Calculated properties

a collision-limit estimate on PBE0-D3(BJ) run on gas-phase reaction HfCl3(Me-amd) → HfCl2(Me-amd) + Cl, Me-amd: N,N'-dimethylacetamidinato (remark: not checked against measurements) finished: upper bound on log10(k∞/s⁻¹) at 200 °C = -38.4, upper bound on log10(k∞/s⁻¹) at 300 °C = -28.9, upper bound on log10(k∞/s⁻¹) at 400 °C = -22.2
a collision-limit estimate on ωB97M-V//PBE0-D3(BJ) run on gas-phase reaction SiH(NMe2)3 → SiH(NMe2)2 + NMe2 (remark: not checked against measurements) finished: upper bound on log10(k∞/s⁻¹) at 200 °C = -24.6, upper bound on log10(k∞/s⁻¹) at 300 °C = -16.7, upper bound on log10(k∞/s⁻¹) at 400 °C = -11.1
a collision-limit estimate on r2SCAN-D4//PBE0-D3(BJ) run on the gas-phase reaction SnMe3(NEtMe) → SnMe3 + NEtMe (remark: not checked against measurements) finished: upper bound on log10(k∞/s⁻¹) at 200 °C = -6.2, upper bound on log10(k∞/s⁻¹) at 300 °C = -1.7, upper bound on log10(k∞/s⁻¹) at 400 °C = 1.4
a collision-limit estimate on ωB97M-V//PBE0-D3(BJ) run on gas-phase reaction ZnMe(CH2Ph) → ZnMe + CH2Ph (remark: not checked against measurements) finished: upper bound on log10(k∞/s⁻¹) at 200 °C = -10.2, upper bound on log10(k∞/s⁻¹) at 300 °C = -5.2, upper bound on log10(k∞/s⁻¹) at 400 °C = -1.7
a collision-limit estimate on r2SCAN-D4//PBE0-D3(BJ) run on gas-phase reaction Bi(OtBu)3 → Bi(OtBu)2 + OtBu (remark: not checked against measurements) finished: upper bound on log10(k∞/s⁻¹) at 200 °C = -8.2, upper bound on log10(k∞/s⁻¹) at 300 °C = -3.1, upper bound on log10(k∞/s⁻¹) at 400 °C = 0.4
a collision-limit estimate on r2SCAN-D4//PBE0-D3(BJ) run on gas-phase reaction InH2(OH) → InH2 + OH (remark: not checked against measurements) finished: upper bound on log10(k∞/s⁻¹) at 200 °C = -24.0, upper bound on log10(k∞/s⁻¹) at 300 °C = -16.9, upper bound on log10(k∞/s⁻¹) at 400 °C = -11.8
a collision-limit estimate on CCSD(T)//PBE0-D3(BJ) run on gas-phase reaction BiPh3 → BiPh2 + Ph (remark: not checked against measurements) finished: upper bound on log10(k∞/s⁻¹) at 200 °C = -8.7, upper bound on log10(k∞/s⁻¹) at 300 °C = -3.6, upper bound on log10(k∞/s⁻¹) at 400 °C = 0.0
a collision-limit estimate on ωB97M(2)//PBE0-D3(BJ) run on the gas-phase reaction YCp2(OH) → YCp2 + OH (remark: not checked against measurements) finished: upper bound on log10(k∞/s⁻¹) at 200 °C = -40.8, upper bound on log10(k∞/s⁻¹) at 300 °C = -30.7, upper bound on log10(k∞/s⁻¹) at 400 °C = -23.6
a collision-limit estimate on ωB97M(2)//PBE0-D3(BJ) run on the gas-phase reaction Fe(CO)4(py) → Fe(CO)4 + pyridine, py: pyridine (remark: not checked against measurements; far from the other functionals; a ground state's spin is unsure) finished: upper bound on log10(k∞/s⁻¹) at 200 °C = -2.3, upper bound on log10(k∞/s⁻¹) at 300 °C = 1.6, upper bound on log10(k∞/s⁻¹) at 400 °C = 4.3
a collision-limit estimate on ωB97M-V//PBE0-D3(BJ) run on gas-phase reaction [Zr(NCO)4]2 → 2 Zr(NCO)4 (remark: not checked against measurements) finished: upper bound on log10(k∞/s⁻¹) at 200 °C = 7.3, upper bound on log10(k∞/s⁻¹) at 300 °C = 9.3, upper bound on log10(k∞/s⁻¹) at 400 °C = 10.6
a collision-limit estimate on ωB97M(2)//PBE0-D3(BJ) run on gas-phase reaction Ga(dmamp)3 → Ga(dmamp)2 + dmamp, dmamp: 1-dimethylamino-2-methyl-2-propoxo (remark: not checked against measurements) finished: upper bound on log10(k∞/s⁻¹) at 200 °C = -22.1, upper bound on log10(k∞/s⁻¹) at 300 °C = -14.3, upper bound on log10(k∞/s⁻¹) at 400 °C = -8.8
a collision-limit estimate on ωB97M-V//PBE0-D3(BJ) run on gas-phase reaction TaF4(SMe) → TaF4 + SMe (remark: not checked against measurements) finished: upper bound on log10(k∞/s⁻¹) at 200 °C = -15.4, upper bound on log10(k∞/s⁻¹) at 300 °C = -9.4, upper bound on log10(k∞/s⁻¹) at 400 °C = -5.3
a collision-limit estimate on ωB97M-V//PBE0-D3(BJ) run on gas-phase reaction Ga(tfac)3 → Ga(tfac)2 + tfac, tfac: trifluoroacetylacetonato (remark: not checked against measurements) finished: upper bound on log10(k∞/s⁻¹) at 200 °C = -23.5, upper bound on log10(k∞/s⁻¹) at 300 °C = -15.6, upper bound on log10(k∞/s⁻¹) at 400 °C = -10.1
a collision-limit estimate on CCSD(T)//PBE0-D3(BJ) run on gas-phase reaction MgCl(hmds) → MgCl + hmds, hmds: bis(trimethylsilyl)amido (remark: not checked against measurements) finished: upper bound on log10(k∞/s⁻¹) at 200 °C = -26.3, upper bound on log10(k∞/s⁻¹) at 300 °C = -18.4, upper bound on log10(k∞/s⁻¹) at 400 °C = -12.9
a collision-limit estimate on ωB97M-V//PBE0-D3(BJ) run on gas-phase reaction Li(MeCp) → Li + MeCp (remark: not checked against measurements) finished: upper bound on log10(k∞/s⁻¹) at 200 °C = -20.9, upper bound on log10(k∞/s⁻¹) at 300 °C = -14.3, upper bound on log10(k∞/s⁻¹) at 400 °C = -9.6
a collision-limit estimate on ωB97M(2)//PBE0-D3(BJ) run on gas-phase reaction Sn(NMe2)2(OiPr)2 → Sn(NMe2)(OiPr)2 + NMe2 (remark: not checked against measurements) finished: upper bound on log10(k∞/s⁻¹) at 200 °C = -6.7, upper bound on log10(k∞/s⁻¹) at 300 °C = -1.8, upper bound on log10(k∞/s⁻¹) at 400 °C = 1.5